1. C8H12FNO4S in P-1, No. 2: r2SCAN+rVV10 electric field gradient Vzz at N -8.34 ×10²¹ V/m², η of the EFG at N 0.05, unsigned quadrupole coupling constant (QCC) of N 4.12 MHz, highest-frequency N NQR line 3.15 MHz, electric field gradient Vzz at S 12.3 ×10²¹ V/m², η of the EFG at S 0.22
2. norrishite (KLiMn2Si4O12): r2SCAN+U electric field gradient Vzz at Si -2.19 ×10²¹ V/m², η of the EFG at Si 0.20
3. Tl2VBr5Cl in I4mm, No. 107: r2SCAN+U+rVV10 electric field gradient Vzz at Tl -2.77 ×10²¹ V/m², η of the EFG at Tl 0.60, electric field gradient Vzz at V 5.47 ×10²¹ V/m², η of the EFG at V 0.00, unsigned quadrupole coupling constant (QCC) of V 6.88 MHz, highest-frequency V NQR line 1.47 MHz
4. HfTi2Si in Cmcm, No. 63: DFT-r2SCAN electric field gradient Vzz at Hf -15.7 ×10²¹ V/m², η of the EFG at Hf 0.66, unsigned quadrupole coupling constant (QCC) of Hf 1278 MHz, highest-frequency Hf NQR line 261 MHz, electric field gradient Vzz at Ti 1.44 ×10²¹ V/m², η of the EFG at Ti 0.35
5. K5SnAs3 in P2_1/c, No. 14: r2SCAN+rVV10 electric field gradient Vzz at Sn -6.63 ×10²¹ V/m², η of the EFG at Sn 0.81
6. YNiGe2 in Cmcm, No. 63: DFT-r2SCAN electric field gradient Vzz at Y 2.77 ×10²¹ V/m², η of the EFG at Y 0.30, electric field gradient Vzz at Ni -1.11 ×10²¹ V/m², η of the EFG at Ni 0.30, unsigned quadrupole coupling constant (QCC) of Ni 4.34 MHz, highest-frequency Ni NQR line 2.20 MHz
7. SrIr2SnSb in P4/nmm: DFT-r2SCAN electric field gradient Vzz at Sr 2.51 ×10²¹ V/m², η of the EFG at Sr 0.00, unsigned quadrupole coupling constant (QCC) of Sr 18.5 MHz, highest-frequency Sr NQR line 3.09 MHz, electric field gradient Vzz at Sn -9.60 ×10²¹ V/m², η of the EFG at Sn 0.00
8. V6MnGe in Pm-3, No. 200: DFT-r2SCAN electric field gradient Vzz at V -3.76 ×10²¹ V/m², η of the EFG at V 0.45, unsigned quadrupole coupling constant (QCC) of V 4.73 MHz, highest-frequency V NQR line 0.992 MHz, electric field gradient Vzz at Mn 0.00 ×10²¹ V/m², electric field gradient Vzz at Ge 0.00 ×10²¹ V/m²
9. Zr3FeZn in Fmmm, No. 69: DFT-r2SCAN electric field gradient Vzz at Fe -1.29 ×10²¹ V/m², η of the EFG at Fe 0.07, electric field gradient Vzz at Zn -1.44 ×10²¹ V/m², η of the EFG at Zn 0.96, unsigned quadrupole coupling constant (QCC) of Zn 4.24 MHz, highest-frequency Zn NQR line 1.13 MHz
10. SrSnB2S6 in R-3, No. 148: DFT-r2SCAN electric field gradient Vzz at Sr -5.22 ×10²¹ V/m², η of the EFG at Sr 0.00, unsigned quadrupole coupling constant (QCC) of Sr 38.5 MHz, highest-frequency Sr NQR line 6.41 MHz, electric field gradient Vzz at Sn 0.074 ×10²¹ V/m², η of the EFG at Sn 0.00
11. BaYAg2 in P4/mmm, No. 123: DFT-r2SCAN electric field gradient Vzz at Ba -10.7 ×10²¹ V/m², η of the EFG at Ba 0.00, unsigned quadrupole coupling constant (QCC) of Ba 60.9 MHz, highest-frequency Ba NQR line 30.5 MHz, electric field gradient Vzz at Y 5.02 ×10²¹ V/m², η of the EFG at Y 0.00
12. ScMg3Rh3 in Cmmm, No. 65: DFT-r2SCAN electric field gradient Vzz at Sc 3.32 ×10²¹ V/m², η of the EFG at Sc 0.85, unsigned quadrupole coupling constant (QCC) of Sc 17.7 MHz, highest-frequency Sc NQR line 3.49 MHz
13. CaRu2Al10 in Cmcm, No. 63: DFT-r2SCAN electric field gradient Vzz at Ca -0.35 ×10²¹ V/m², η of the EFG at Ca 0.72, unsigned quadrupole coupling constant (QCC) of Ca 0.350 MHz, highest-frequency Ca NQR line 0.071 MHz, electric field gradient Vzz at Ru 3.23 ×10²¹ V/m², η of the EFG at Ru 0.53
14. Ba4LaTiNb3O15 in P3m1, No. 156: DFT-r2SCAN electric field gradient Vzz at La -9.83 ×10²¹ V/m², η of the EFG at La 0.00, unsigned quadrupole coupling constant (QCC) of La 49.0 MHz, highest-frequency La NQR line 10.5 MHz, electric field gradient Vzz at Ti 1.84 ×10²¹ V/m², η of the EFG at Ti 0.00
15. YPd2Ga in Pnma, No. 62: DFT-r2SCAN electric field gradient Vzz at Ga 4.48 ×10²¹ V/m², η of the EFG at Ga 0.15, unsigned quadrupole coupling constant (QCC) of Ga 18.5 MHz, highest-frequency Ga NQR line 9.30 MHz
16. SrInUBr6 in P-31c, No. 163: r2SCAN+U electric field gradient Vzz at Sr 1.28 ×10²¹ V/m², η of the EFG at Sr 0.00, unsigned quadrupole coupling constant (QCC) of Sr 9.44 MHz, highest-frequency Sr NQR line 1.57 MHz, electric field gradient Vzz at In 0.56 ×10²¹ V/m², η of the EFG at In 0.00